rev-vdW-DF2 run on reaction Ru(Me-amd)2(CO)2* → Ru(Me-amd)2(CO)* + CO* on Ru(0001) precovered with 5.0 CH3 per nm², 1.59 nm² cell, Me-amd: N,N'-dimethylacetamidinate (remark: this method missed its lab check on clean surfaces' barriers; the clean surface was searched harder than the layer; it binds differently on the clean surface) finished: ΔΔE_TS (covered − clean, each vs. gas phase) = 2.94 eV
rev-vdW-DF2 run on hydroxylated (101) face of α-cristobalite SiO2 with 4.9 OH nm⁻² present as single silanols, band of the O-H stretch of OH bonded to Ru and Si (one mode per cell) at the reacting site after the step O-Ru(C5H5)* + H2O → O-Ru(OH)* + CpH (earlier: RuCp2 binds at O-H and loses Cp as CpH), 1.6 nm² supercell (remark: not checked against measurements; the product may have lower forms) finished: IR intensity per cell from the dynamic dipole normal to the surface = 29 km/mol
r2SCAN run on amorphous In-Ga-Zn oxide (In:Ga:Zn = 3:2:1), O vacancy holding one H (charge -1; with two electrons trapped on metals) (remark: not checked against measurements; a learned potential made the glass; without the cell's charged background, about 0.2 eV higher per unit of positive charge; with the core hole its sign may differ; most sites may ionize in a larger cell; some sites include a lasting rearrangement of the glass; most sites are probably less stable than at charge +1) finished: ΔBE(O 1s) (initial state, with defect minus without for the same atoms, mean over O at r ≤ 4 Å from the defect, 32-site average) = -0.04 eV, defect-induced change in the average initial-state 1s binding energy of the same oxygen atoms within 4 Å of the defect (minimum across 32 sites) = -0.19 eV, initial-state O 1s binding energy shift (averaged over O atoms within 4 Å of the defect, relative to the same atoms in the defect-free structure, maximum of 32 sites) = 0.29 eV
HSE06 run on ferroelectric orthorhombic HfO2, Ti incorporated on the Hf sublattice (Ti(Hf)), charge -1, spin 1/2, about C1 symmetry, nucleus: O with 3 Hf at 2.09 to 2.20 Å and 1 Ti at 2.18 Å, 2.18 Å from the atom with the most spin (remark: the electron may be partly the host's own) finished: oxygen-17 hyperfine interaction tensor eigenvalue closest to zero = -2.26 MHz, intermediate-magnitude principal value of the ¹⁷O hyperfine tensor = 3.41 MHz, ¹⁷O principal hyperfine coupling constant (largest in magnitude) = 4.30 MHz, core-polarization contribution to the ¹⁷O isotropic hyperfine coupling constant = 0.29 MHz
PBE0-D3(BJ)//ωB97X-D3(BJ) run on the gas-phase protolysis Si(CH3)3(N(CH3)2) + CH3C(O)OH → Si(CH3)3(OC(CH3)(O)) + HN(CH3)2 (remark: the same calculation in ωB97M-V missed its lab check on activation energies) finished: ΔH‡(298 K) relative to separated reactants on the singlet surface = 10.2 kJ/mol
HSE06-D3(BJ)//r²SCAN+rVV10 run on silicon (100)-(2×1) with a single chlorine on each dimer atom, etch step (*O)2(*SiCl)SiCl + Cl(g) → (*O)(*SiCl)SiCl2 + *O• (Cl• breaking the Si-O back bond, from the Si side; O inserted in two of its back bonds), surface unit cell of 1.18 nm² (remark: not checked against measurements; without the halogen atom's spin-orbit coupling) finished: adsorption energy of the unreacted molecule (negative = exothermic) = -0.21 eV
RPBE//r²SCAN+rVV10 run on hydroxylated monoclinic ZrO2(-111), with 4.5 bridging OH per nm², reaction O-AlMe(OiPr)* + H2O → O-Al(OH)(OiPr)* + CH4 (co-reactant's ligand exchange; following O-H* + AlMe2(OiPr) → O-AlMe(OiPr)* + CH4; the grafted Al is bonded to two O of the surface), 1.33 nm² cell (remark: r2SCAN+rVV10 missed its lab check on barriers; a higher saddle may lie on the way; the barrier may be largely the molecule's release from another site) finished: intrinsic activation energy (adsorbed state to transition state) = 1.50 eV, E_TS relative to the separated reactants = 0.84 eV, reverse barrier from the adsorbed products = 1.98 eV
r2SCAN run on amorphous In-Zn oxide (In:Zn = 1:5), Zn atom (bonded to 4 O; 2.64 Å from the defect) at interstitial H (charge +1; as a hydroxyl; nearest metals In at 2.5 Å, Zn at 2.5 Å, Zn at 2.6 Å, Zn at 2.8 Å and Zn at 2.8 Å) (remark: not checked against measurements; a learned potential made the glass; includes a lasting rearrangement of the glass; without the cell's charged background, about 0.2 eV higher per unit of positive charge; with the core hole its sign may differ) finished: Zn 1s binding energy shift without final-state effects, relative to the Zn average in the defect-free film = 0.25 eV, initial-state zinc 1s core-electron binding energy minus that of the same atom without the defect = 0.17 eV
HSE06 on r²SCAN geometries run on amorphous oxide with a metal composition of In:Ga:Zn = 4:1:1, O atom (bonded to 3 In and 1 Ga; 3.50 Å from the defect) at an O vacancy (charge +2; the missing O was bonded to 3 In and 2 Zn; nearest metals In at 2.3 Å, Zn at 2.5 Å, In at 2.5 Å, Zn at 2.5 Å and In at 2.6 Å) (remark: such values missed their lab check; a learned potential made the glass; includes a lasting rearrangement of the glass) finished: C_Q(¹⁷O) = -2.00 MHz
r²SCAN+rVV10 run on OH-terminated α-Al2O3(0001) with 5.1 terminal OH nm⁻² and 5.1 bridging OH nm⁻², band of the antisymmetric Al-O stretch of OH bonded to three Al (mixed with the bend of OH bonded to Al; motion of the slab's own bonds; 9 modes per cell), 1.4 nm² supercell finished: mean length of the bonds involved in the stretch = 1.846 angstrom, interatomic force constant along the bond axis, from the Cartesian Hessian = 8.5 eV/Å², fraction of the band's vibrational character from the assigned motion = 73 %
HSE06 on r²SCAN geometries run on amorphous In-Ga-Zn oxide (In:Ga:Zn = 1:1:4), Zn atom (bonded to 4 O; 3.08 Å from the defect) at interstitial H (charge -1; as H on metal; nearest metals Zn at 1.6 Å, Zn at 1.7 Å, In at 2.9 Å, In at 2.9 Å and Zn at 3.0 Å) (remark: such values missed their lab check; a learned potential made the glass; usually not the lowest form at this charge) finished: C_Q(⁶⁷Zn) = -11.0 MHz
BEEF-vdW on rev-vdW-DF2 geometries run on (111) face of bare rhodium, ordered monolayer of the thiol C6H6S (R-SH → RS* + ½ H2, R = phenyl), grafting density 4.02 molecules/nm², 2 per simulation cell (remark: not checked against measurements; a ring has leant over, and binds through its carbons) finished: per-molecule reaction energy ΔE_r (from the uncoated surface and gaseous reactant, ΔE_r < 0 favorable) = -1.36 eV
transition-state theory on r²SCAN+rVV10 with RPBE's prefactor run on single Zn adatom at a close-packed step of fcc Co(100) (remark: this method missed its lab check on barriers) finished: per-path rate constant for hopping along the foot of the step at 25 °C = 4.3e+06 s⁻¹, per-path rate constant for hopping along the foot of the step at 100 °C = 6.4e+07 s⁻¹, per-path rate constant for hopping along the foot of the step at 250 °C = 1.4e+09 s⁻¹, per-path rate constant for hopping along the foot of the step at 400 °C = 7.7e+09 s⁻¹
rev-vdW-DF2 run on solid Os(C12H13)(C5Me5) (C12H13 has SMILES CC1(C)C=CC=C2C=CC=C[C-]21), molecular crystal, P21/c symmetry, primitive-cell Z = 4, hypothetical structure with the Ru analogue as template finished: density ρ = 1.787 g/cm3, cell edge length parallel to the unique axis = 8.481 angstrom
r²SCAN ΔSCF run on GaP, N–Zn complex (N(P)–Zn(Ga)), charge -1, atom: Ga with 1 N at 2.01 Å and 3 P at 2.40 to 2.41 Å, 2.0 Å from the defect (remark: such values missed their lab check, which had only other elements; one k-point can split like atoms by about 0.3 eV) finished: ΔBE(Ga 2p) vs. defect-free bulk = -0.12 eV, initial-state Ga 2p binding-energy shift with respect to the pristine crystal = -0.27 eV, ΔE_B(Ga 2p) due to final-state effects (vs. the pristine host) = 0.15 eV
DD-r²SCAN run on AlN, antisite Al on the N sublattice (Al(N)), total magnetization (μB): 0 for q = +4, 1 for q = +3 (remark: the same atoms are lower as another defect; one charge is never the lowest (negative U); an unsure charge correction; one vibration describes it poorly; such barriers missed their lab check, and real ones can be far lower) finished: Marcus activation energy for electron capture by the defect in charge state +4 = 0.95 eV, classical hole capture barrier at charge +3 from the configuration coordinate diagram = 1.26 eV, non-radiative hole-capture barrier by Marcus theory, starting from charge state +3 = 0.49 eV
LAK on r²SCAN geometries run on amorphous In-Ga-O with In:Ga = 2:1, O atom (bonded to 1 In and 3 Ga at 1.95 to 2.38 Å), sample 8, generated by quenching, no defect introduced (remark: such values missed their lab check; a learned potential made the glass) finished: C_Q(¹⁷O) = -2.11 MHz
DD-r²SCAN run on c-In2O3, Rh incorporated on the In sublattice (Rh(In)), In site in a shell of 6 O, mean radius 2.18 Å, charge states +1 and 0 with net moments of 1 μB and 0 μB respectively (remark: such values missed their lab check) finished: vertical emission energy for radiative electron capture at charge state +1 = 0.95 eV, vertical photoionisation energy for electron release from charge state 0 = 2.38 eV
r2SCAN run on InGaZnO4 (amorphous, low density, 5.53 g/cm³), O atom (of a hydroxyl; neighbours Ga at 1.90 Å (which has 5 O), Zn at 2.10 Å (4 O), Zn at 2.13 Å (4 O); H at 0.993 Å; 0.99 Å from the defect) at interstitial H (charge +1; as a hydroxyl; nearest metals Ga at 2.3 Å, Zn at 2.4 Å, Zn at 2.5 Å, Zn at 2.5 Å and Ga at 2.9 Å) (remark: not checked against measurements; a learned potential made the glass; without the cell's charged background, about 0.2 eV higher per unit of positive charge; with the core hole its sign may differ) finished: O 1s binding energy shift without final-state effects, relative to the O average in the defect-free film = 0.98 eV, initial-state oxygen 1s core-electron binding energy minus that of the same atom without the defect = 1.45 eV
rev-vdW-DF2 run on the reaction CH2CCHC* → CH2C* + CHC* on Al-terminated Ni2Al3(10-11) (remark: not checked against measurements) finished: ΔE_rxn (species adsorbed separately) = 0.15 eV
r²SCAN on HSE06 geometries run on h-BN, Be–C complex (Be(B)–C(N)), at the measured lattice, charge +1, spin 1/2, about Cs symmetry, nucleus: Be with 3 N at 1.67 to 1.88 Å and 1 C at 1.75 Å, part of the defect, 1.67 Å from the atom with the most spin finished: isotropic ⁹Be HFCC a_iso = 4.30 MHz, ⁹Be anisotropic hyperfine parameter b (A∥ = a + 2b) = 0.37 MHz, ⁹Be nuclear quadrupolar coupling constant C_Q = 0.37 MHz, integrated spin magnetization in the atom's Voronoi volume = 0.025 electrons
r2SCAN run on HfN [Fm-3m], tensile axis ∥ [111], all other σ_ij = 0 finished: lateral strain in the [1-10] direction at 15% elongation = -3.3 %, lateral strain in the [1-10] direction at 17.5% elongation = -3.6 %
r²SCAN+rVV10 run on clean (110) surface of molybdenum, gain peak (mostly the symmetric stretch of H bonded to Mo and Si) in the infrared difference spectrum (after less before, reacting groups only, field normal to the surface, 20 cm-1 line width) of the step SiH2Cl* → SiH2* + Cl* (earlier: SiH2Cl2 dissociates at its bond to Cl), 1.1 nm² supercell (remark: not checked against measurements; the product may have lower forms) finished: height-matched single-line IR intensity gained per simulation cell = 8.2 km/mol
PBE0-D3(BJ)/SMD//B3LYP-D4 with no outer waters and a literature proton hydration energy run on formation of neutral [La(C6H5O7)(H2O)6] plus H2O and H⁺ from the [La(C6H6O7)(H2O)7]⁺ cation in water, ligand, in any protonation state: citrate (remark: the same calculation in ωB97M-V/SMD missed its lab check; the method's mean absolute error on like measurements is 4.1 log units) finished: acid dissociation constant (pKa) at 25 °C = 3.8